{"formula": "Ta24AlLi6Se49", "sg": "Cm", "xc": "r2SCAN+rVV10", "magnetic moment per atom [Bohr magnetons per atom]": 0.00}